Simulation summary

GaN, Mn-P pair (Mn_Ga–P_N), charge +1, spin 3/2, about Cs symmetry, nucleus: Ga with 4 N at 1.93 to 1.95 Å, 3.29 Å from the atom with the most spin, mean of 2 alike; r2SCAN on HSE06 geometries; CQ(⁶⁹Ga) 6.67 MHz; spin-up minus spin-down electron count in the atom's Voronoi cell 0.012 electrons